{"formula": "Pb2NbSnO6", "sg": "No. 123", "xc": "RPBE", "calculated band gap [eV]": 0.00}